| Compound | Symmetry | Method | HSE06 electronic dielectric constant |
|---|---|---|---|
| F24Lu8O12Os3 | P-4m2 | HSE06, on the structure from r2SCAN | 2.19 |
| AgS2Sc | Fd-3m | HSE06, on the structure from r2SCAN+rVV10 | 7.26 |
| BaCl4Pb | Pmc2_1 | HSE06, on the structure from r2SCAN | 3.64 |
| BiF5NTa | P2_1/m | HSE06, on the structure from r2SCAN | 3.82 |